DFT results

Crystal  Space group  Case  Functional  Remark  Result
hydroxylated α-cristobalite SiO2(101) with 4.9 single silanols per nm²  -  reaction O-SiH(NMe2)2* + OH → O-Si(NMe2)2(OH)* + H (ligand's substitution by a radical; following O-H* + SiH(NMe2)3 → O-SiH(NMe2)2* + HNMe2; the grafted Si is bonded to one O of the surface), 1.63 nm² cell  rev-vdW-DF2//r2SCAN+rVV10  not checked against measurements; a higher saddle may lie on the way; depends on whether the radical takes a hydrogen bond; the surface has already gained unpaired spins  forward reaction barrier from the adsorbed state 0.05 eV
Si(110) covered by a monolayer of hydrogen (one atom bound to each uppermost Si)  -  reaction BuSH → SBu* + H* (by S-H scission, opening one of the surface's Si-Si bonds; BuSH = butanethiol), 1.25 nm² cell, gas at 10 Pa  transition-state theory on HSE06-D3(BJ)//r2SCAN+rVV10  r2SCAN+rVV10 missed its lab check on sticking probabilities  log k (base 10, k in s⁻¹) for the surface reaction from the adsorbed state at 250 °C -3.8
tetragonal (P42/nmc) HfO2 with Gd on 6.25% of the cation sites and compensating vacancies on 1.56% of the O sites  -  clamped to the polar phase's (001) plane at +3% biaxial strain, in its own lowest orientation, one quasi-random Hf30Gd2O63 cell  LDA  the same calculation in r2SCAN+rVV10 missed its lab check; the tetragonal cell is distorted, and is tetragonal only on average  mean static dielectric constant at fixed strain 25.7; static permittivity normal to the film at fixed strain, with its fourfold axis in the film's plane 26.2; smallest principal component of the clamped static dielectric tensor 17.8; intermediate principal value of the clamped static dielectric tensor 26.1; largest eigenvalue of the static dielectric tensor at fixed strain 33.2
GaEt3 adsorbed on bare Rh(111)  -  coverage 1.01 per nm², reacted: split into GaC2H5 (on Rh) and 2 × C2H5 (on Rh), 2 Ga-C bonds opened  r2SCAN+rVV10  this method missed its lab check; other products may be lower  reactive chemisorption energy, gas-phase reference (negative = exothermic) -3.44 eV
fluorine–germanium neutral-atom pair in isolation  -  lowest electronic state found, spin-unrestricted  scalar-relativistic LDA  unlike r2SCAN's  number of excess majority-spin electrons at a distance of 0.15 Å 1
orthorhombic Hf0.5Zr0.5O2(100) on amorphous Al2O3  -  O atom (bonded to 2 Zr at 2.02 to 2.12 Å and 1 Hf at 2.12 Å; 2.1 Å into the orthorhombic Hf0.5Zr0.5O2 from the interface) in a stack  r2SCAN ΔSCF on HSE06 geometries  atoms' shifts narrowly missed their lab check; one small model of the interface; the alloy is an ordered stand-in  ΔBE(O 1s) vs. the o-Hf0.5Zr0.5O2 interior mean -0.32 eV
gaseous Sc(MeCp)3⁺  -  doublet, cation of: tris(methylcyclopentadienyl)scandium  ωB97X-D3(BJ)  -  Hirshfeld charge q(Sc) 0.39 e; Hirshfeld charge on each methylcyclopentadienyl ligand 0.21 e; Hirshfeld spin population on the Sc atom -0.07; Hirshfeld spin population on each methylcyclopentadienyl ligand 0.36
gaseous BMe(NMe2)2  -  name: bis(dimethylamino)(methyl)borane  binary-encounter-Bethe (BEB) theory on Hartree-Fock orbitals with an ωB97M-V threshold  not checked against measurements  total electron ionization cross section at 8 eV 0.0527 Å²; total electron ionization cross section at 10 eV 0.460 Å²; total electron ionization cross section at 12 eV 1.02 Å²; total electron ionization cross section at 15 eV 2.38 Å²; total electron ionization cross section at 20 eV 6.60 Å²; total electron ionization cross section at 30 eV 13.2 Å²
AlSb  F-43m  interstitial Cr  DD-RSH-CAM  a lower state may be missing; spin-orbit coupling matters here, and is left out; a less sure level; may be too deep; less sure for a partly filled d or f shell; a charge may not be stable; this method missed its lab check  E(+/0) - E_VBM 1.53 eV; E_CBM - E(+/0) 0.26 eV
Y adatom on suspended graphene containing a divacancy (DV)  -  where it lands  r2SCAN+rVV10  this method missed its lab check  normal distance to the central plane of the 2D layer 1.40 Å
CdSe  P63mc  I3 (T2) stacking fault on (0001)  LDA on r2SCAN geometries  -  electron potential energy discontinuity at the fault, positive if higher on the cation-face side -0.037 eV
shorted metal-ferroelectric-metal structure of Pca2_1 Hf0.5Zr0.5O2(001) with Pt(110) as top and bottom electrodes  -  8 cation planes thick, ordered alloy, fcc Pt strained to fit the film, abrupt single-domain model, polarization counted from cubic fluorite  TASK on r2SCAN+rVV10 geometries  not checked against measurements; the electrode is strained by up to 5.7%; an electrode reconstructed  internal electric field along the film normal (positive along the polarization) 3.0 MV/cm
gas-phase dissociation Ru(allyl)Cl(CO)3⁻ (rearranged) → RuCl(CO)3⁻ + allyl  -  -  ωB97M-V//ωB97X-D3(BJ)  not checked against measurements  reaction energy for dissociation at 0 K 1.05 eV
clean tungsten (110) surface  -  reaction [C5H14NSi]* + SiH2I2 → I* + [C5H14NSi]SiH2I* at a full inhibitor layer of (dimethylamino)trimethylsilane (bound by SiMe3(NMe2) → SiC5H14N* + ½ H2; 2.0 per nm²), 1.48 nm² cell, gas at 10 Pa  transition-state theory on rev-vdW-DF2//r2SCAN+rVV10  not checked against measurements; a product has no bond to the surface, and might desorb; other bonds change too; with estimated vibrations  base-10 logarithm of the reverse rate coefficient in s⁻¹ at 400 °C -3.4
SrSnP  #129  r2SCAN structure  HSE06 + Boltzmann transport with a constant mean free path  the same calculation in r2SCAN missed its lab check; without dispersion, so weakly bound layers or chains may lie too far apart; so anisotropic that a polycrystal's value can lie far from the mean  1/(e·abs(mean RH)) at 295 K 2.41 ×10²² cm⁻³; Hall mobility per nm of mean free path at 295 K 0.980 cm²/Vs
Cr single atom on free-standing 1L h-BN with a four-atom vacancy cluster (one N plus three neighbours) whose 6 rim atoms are substituted by O  -  -  r2SCAN+rVV10  not checked against measurements  penetration barrier through the sheet from the landing site 0.67 eV
reaction Al(MeCp)I2* → Al(MeCp)I* + I* on Al/Sc-terminated Al3Sc(111)  -  -  rev-vdW-DF2  this method missed its lab check  forward barrier Ea,fwd, referenced to the adsorbed reactant 0.08 eV; transition-state energy relative to the gas-phase reactant -2.40 eV
amorphous indium gallium zinc oxide with an atomic ratio of In:Ga:Zn = 4:2:3  -  O atom (bonded to 2 In and 1 Zn at 1.93 to 2.13 Å), defect-free, quenched sample 4  r2SCAN with semicore states  such values missed their lab check; a learned potential made the glass  NQCC C_Q for ¹⁷O 4.49 MHz
ZrO2 in the monoclinic P21/c phase  -  clamped to the polar phase's (101) plane at +3% biaxial strain, in its own lowest orientation  LDA  not checked against measurements  mean static dielectric constant at fixed strain 19.8; static permittivity normal to the film (at fixed strain, with its long axis at about 45° to the film's normal, its twofold axis in the film's plane and the normal within its obtuse angle) 20.9; direction-averaged optical permittivity 5.43; smallest principal component of the clamped static dielectric tensor 17.0; intermediate principal value of the clamped static dielectric tensor 20.1; largest eigenvalue of the static dielectric tensor at fixed strain 22.4
alpha-GaN  -  Co_Ga center, charge -1, spin 3/2, about C3v symmetry, nucleus: Ga with 4 N at 1.91 to 1.97 Å, 3.17 Å from the atom with the most spin, mean of 3 alike  DD-PBE0 on HSE06 geometries  -  CQ(⁶⁹Ga) -13.1 MHz; Voronoi atomic spin population ρ 0.004 electrons
w-AlN  -  H_i center, charge +1, atom: N with 1 H at 1.01 Å and 3 Al at 1.90 Å, 1.0 Å from the defect  PBEsol ΔSCF on r2SCAN geometries  such values missed their lab check  N 1s XPS chemical shift relative to the defect-free host 1.47 eV
a parallel bilayer of HfS2 on ZrS2 in AbC BcA stacking  -  sites lettered from the bottom, anions in capitals, strained to a common lattice  LDA  not checked against measurements  total energy referenced to the AbC AbC stacking order 38.95 meV per unit cell; perpendicular distance between facing atomic planes of neighbouring layers 2.970 Å; potential step (top vacuum minus bottom vacuum) 18.7 mV; rigid-layer shear mode frequency 8.3 cm-1; interlayer breathing mode frequency in the rigid-layer approximation 35.0 cm-1
YAG (Y3Al5O12)  #230  Mo_Al center, on the 16a site with 6 O neighbours at a mean 1.92 Å  HSE06  this charge state isn't settled  nearest-neighbour Mo–O distance, charge state 0 2.08 Å; Mo dopant offset from the lattice site at q = 0 0.00 Å; nearest-neighbour Mo–O distance, charge state -1 2.09 Å; Mo dopant offset from the lattice site at q = -1 0.15 Å
Ir  Fm-3m  free-standing 0.68 nm thick (110) film, 5 atomic layers, with 9.5 F atoms/nm² adsorbed in an ordered layer on the top face, 300 K, current along [1-10]  RPBE on rescaled r2SCAN geometries  not checked against measurements; functionals differ widely on its moments  ballistic conductance per unit width 13.4 G₀/nm; ballistic conductance per unit area 1.51 ×10¹⁵ S/m²; ballistic conductance per unit area normalised by its bulk value 0.756; ratio of electrical conductivity to that of the bulk for a common constant relaxation time 0.470; fraction of the adsorbate-free film's ballistic conductance along the same lattice direction 0.914